First-principles data

## Ge₂C₃ [R3m], P = 4 GPa
rVV10 results
lattice constant a: 2.894 Å
lattice constant c: 46.17 Å
density: 5.394 g/cm³
mean distance to the nearest neighbour: 1.795 Å
shortest distance from Ge to its first shell of neighbours: 1.863 Å
longest distance from Ge to its first shell of neighbours: 2.533 Å

## Mg5HgSTe2Se3 [Cm], +1.2% biaxial strain in the (100) plane
PBEsol results
lattice constant a: 15.65 Å
lattice constant b: 4.367 Å
lattice constant c: 10.35 Å
density: 4.130 g/cm³
mean distance to the nearest neighbour: 2.591 Å
shortest distance from S to its first shell of neighbours: 2.496 Å

## rock-salt indium nitride
PBE results
lattice constant a: 4.711 Å
density: 8.186 g/cm³
mean distance to the nearest neighbour: 2.355 Å
observed: InN (hexagonal, P63mc): density = 6.88 g/cm³ (298 K)

## Na3Ag2 [P4/mmm], at 2 GPa
PBEsol results
lattice constant a: 3.630 Å
lattice constant c: 16.65 Å
density: 4.308 g/cm³
mean distance to the nearest neighbour: 3.019 Å